First-principles data

[r2SCAN+rVV10] molybdenum diselenide, free-standing 2D crystal, -0.5% in-plane biaxial strain: ionization energy = 5.5 eV
[r2SCAN] HfS2Se2Ti, free-standing 2D crystal, uniaxial strain εxx = +1.5%, x ∥ shortest lattice vector: ionization energy = 5.9 eV